Calculated properties

delafossite copper(I) gallium oxide (space group R-3m), +2% biaxial strain in the (0001) plane; PBEsol; energy relative to the unstrained cell 6.949 meV/atom; mean in-plane stress, positive in tension 5.215 GPa